First-principles data

Q: What does DFT (LDA) give for In3Cu5O4 [Cm] (remark: doubtful: the average over energy may be far from the value at the Fermi level itself, and can even change the other way)?
A: The density of states within about 0.4 eV of the Fermi energy is 0.194 states/eV per atom.

Task: estimate the DFT-PBE result for Ge2 O8 Si1 W1 [Cmm2, orthorhombic].
Answer: density of states within about 0.4 eV of the Fermi energy 0.240 states/eV per atom